Calculations on the (1 0 0) surface plane of BaVNiP₂ [I4̄m2] (7.7-Å-thick slab) with r2SCAN yield an E_surf of 1.21 J m-2. With r2SCAN, we obtain for the (101̄0) surface plane of CoPt₂Ni [R3̄m] (7.7-Å-thick slab) an E_surf of 2.05 J m-2. Calculations on the (101̄0) surface plane of SrPd₂Al [P6₃/mmc] (7.5-Å-thick slab) with PET-OMAD-S (machine-learned potential) yield an E_surf of 1.28 J m-2. Calculations on the (1 1 0) surface plane of MgAg₂In [Fm3̄m] (7.0-Å-thick slab) with r2SCAN yield an E_surf of 0.77 J m-2. Calculations on the (1 0 0) surface plane of In₅P₄Sb [Imm2] (8.5-Å-thick slab) with HSE06 yield an E_surf of 0.56 J m-2. With MEAM (force field), we obtain for the (1 0 0) surface plane of Fe₂Co₂Ni [I4mm] (6.1-Å-thick slab) an E_surf of 2.24 J m-2. Calculations on the (1 1 0) surface plane of W₃GeSi₅ [I4mm] (6.8-Å-thick slab) with optB88-vdW (remark: doubtful: it includes the strain energy of another functional's geometry) yield an E_surf of 2.18 J m-2. Calculations on the (100) surface of In6GaSn2 [C2/m] (6.2 Å film) with r2SCAN yield an E_surf of 0.37 J m-2. Calculations on the (112̄0) surface plane of Nb₂VWC₃ [R3m] (4.6-Å-thick slab) with optB88-vdW (remark: doubtful: it includes the strain energy of another functional's geometry) yield an E_surf of 3.07 J m-2. With SevenNet-0 (machine-learned potential), we obtain for the (1 0 0) surface plane of HfWO₄ [Cmmm] (13.5-Å-thick slab) an E_surf of 1.09 J m-2. Calculations on the (0 0 1) surface plane of LiInSi₂O₆ pyroxene (10.1-Å-thick slab) with HSE06 yield an E_surf of 1.31 J m-2. With AM05, we obtain for the (101̄0) surface plane of dititanium carbide [P3̄m1] (10.5-Å-thick slab) an E_surf of 2.85 J m-2.